Formula, System, Theory, Remark, Result
elementary step N2* → 2 N* on CoSi(100) with mixed Co/Si termination, -, RPBE//rev-vdW-DF2, not checked against measurements, reaction energy (each species adsorbed separately) 1.34 eV
"Si0.5Ge0.5(100)-(2×1), with one Cl on each dimer atom", "etch step (*Si)SiCl3 + *Ge-Cl → *Si-*Ge + SiCl4(g) (SiCl4 leaving, with a neighbour's Cl; once the site has reacted with 2 Cl2), 1.22 nm² supercell", transition-state theory on RPBE//r²SCAN+rVV10, r2SCAN+rVV10 missed its lab check on barriers; includes the strain of a crowded layer; one random arrangement of the alloy, log10 of the rate constant of crossing the barrier in s⁻¹ (25 °C) 10.9; log10 of the rate constant of crossing the barrier in s⁻¹ (250 °C) 11.8; log10 of the rate constant of crossing the barrier in s⁻¹ (600 °C) 12.3
InGaZnO4 in the amorphous state, "O atom (bonded to 1 In, 1 Ga and 2 Zn; 3.38 Å from the defect) at an O vacancy holding one H (charge -1; as H on metal; the missing O was bonded to 1 In, 1 Ga and 1 Zn; nearest metals In at 1.9 Å, Ga at 2.1 Å, Zn at 2.1 Å, Ga at 2.8 Å and Ga at 3.2 Å)", r2SCAN meta-GGA, "not checked against measurements; a learned potential made the glass; it may ionize in a larger cell; metals trap two of the electrons, and in HSE06 such forms are almost never as stable as charge +1; without the cell's charged background, about 0.2 eV higher per unit of positive charge; with the core hole its sign may differ", initial-state O 1s binding-energy shift (relative to its element's mean in the defect-free film) -0.05 eV; initial-state O 1s binding-energy shift (relative to the same atom without the defect) 0.00 eV
entrance-channel complex of the gas-phase WCl5 + c-(CH2SiH2CH2SiH2) → W(CH2SiH2CH2SiH2Cl)Cl4 reaction, doublet; second reactant: a molecular model of a carbosilane ring of two Si; surface modeled: a low-k organosilicate, ωB97X-D3(BJ), -, net spin population on the first reactant's atoms 0.99
reaction Si3H8* + Cl* → SiH3SiH2SiH2* + HCl* on Sc/Si-terminated ScSi(010) (axes c < a < b), -, harmonic transition-state theory on r²SCAN+rVV10//rev-vdW-DF2, "the same calculation in rev-vdW-DF2 missed its lab check on barriers; the program warned about an electronic state; freeing the products takes more than this barrier; only an estimate, as no saddle converged; a reactant or product has no intact minimum", "log10 of the forward rate constant in s⁻¹ (200 °C, per site at unit coverages) -9.8; log10 of the forward rate constant in s⁻¹ (300 °C, per site at unit coverages) -5.5; log10 of the forward rate constant in s⁻¹ (400 °C, per site at unit coverages) -2.5"
bixbyite indium oxide, "Al atom occupying an In lattice site (Al_In), In site with S6 symmetry, charge state +2, free-carrier scattering neglected, defect concentration 1 × 10²⁰ cm⁻³", HSE06 (partly with r²SCAN force constants) + T-matrix and Boltzmann transport, "the same calculation in r2SCAN missed its lab check on dopants that give free carriers; the defect's scattering is probably a little low; rough, as an atom is too loosely held to be harmonic", mean phonon-defect scattering rate (0.5 THz) 3.9 ns⁻¹; mean phonon-defect scattering rate (1 THz) 360 ns⁻¹; mean phonon-defect scattering rate (1.5 THz) 49 ns⁻¹; mean phonon-defect scattering rate (2 THz) 38 ns⁻¹; mean phonon-defect scattering rate (3 THz) 110 ns⁻¹; mean phonon-defect scattering rate (4 THz) 110 ns⁻¹
MoO2I adsorbed on the Mo(321) surface, -, optB88-vdW//rev-vdW-DF2, "the same calculation in rev-vdW-DF2 missed its lab check on binding energies; some starts fell apart, so it may be short-lived", harmonic free energy of adsorption at 10 Pa (200 °C) -5.26 eV; harmonic free energy of adsorption at 10 Pa (300 °C) -4.96 eV; harmonic free energy of adsorption at 10 Pa (400 °C) -4.65 eV
bare a-HfO2 slab, "etch step PF3(g) → F (on 1 Hf) + PF2 (on 1 O) (PF3 breaking its P-F bond), 1.19 nm² supercell", r²SCAN+rVV10, one patch of a glass that a learned potential made, zero-point correction to the activation barrier (from the adsorbed state) -0.02 eV; zero-point correction to the transition-state energy (relative to the separated reactants) 0.00 eV; zero-point correction to the adsorption energy before reaction 0.02 eV; zero-point correction to the reaction energy (from the separated reactants to the product) 0.02 eV